* p(2×2) asymmetric-dimer reconstruction of clean Si(100), O atom (in CO; bonded to C) of reacted Mo(CO)6 (split into C5MoO5 (on Si) and CO (on Si)), areal coverage of 0.85 per square nanometer: PBEsol ΔSCF on r2SCAN+rVV10 geometries (remark: not checked against measurements; other products may be lower; less sure, as electrons probably drifted into a level that the hole pulls down) core-level O 1s binding-energy shift (relative to O bonded to C in gaseous hexacarbonylmolybdenum) -1.47 eV
* bare Mo(110) slab, O atom (bonded to C, and to 2 Mo of the surface) of intact adsorbed MeCHO, areal coverage of 0.89 per square nanometer: PBEsol ΔSCF on r2SCAN+rVV10 geometries (remark: not checked against measurements) core-level O 1s binding-energy shift (relative to O bonded to C in gaseous MeCHO, after adding the adsorbate-free surface's work function) -2.39 eV
* underdense amorphous InGaZnO₄ of density 5.24 g/cm³, O atom (neighbours Ga at 1.75 Å (which has 3 O), Ga at 1.90 Å (4 O), Zn at 1.96 Å (4 O); 2.95 Å from the defect) at an O vacancy (charge +2; the missing O was bonded to 2 In and 1 Ga; nearest metals In at 2.4 Å, Ga at 2.5 Å, In at 2.6 Å, Ga at 3.2 Å and In at 3.4 Å): r2SCAN ΔSCF (remark: not checked against measurements; a learned potential made the glass; without the cell's charged background, about 0.2 eV higher per unit of positive charge) core-level O 1s binding-energy shift (relative to its element's mean in the defect-free film) 1.34 eV
* bare Ru(0001) slab, O atom (bonded to O, and to Ru of the surface) of intact adsorbed O2, areal coverage of 0.99 per square nanometer: RPBE ΔSCF on r2SCAN+rVV10 geometries (remark: not checked against measurements; at best metastable, as a reacted form is lower) core-level O 1s binding-energy shift (relative to O bonded to 2 H in gaseous H2O, after adding the adsorbate-free surface's work function) -4.69 eV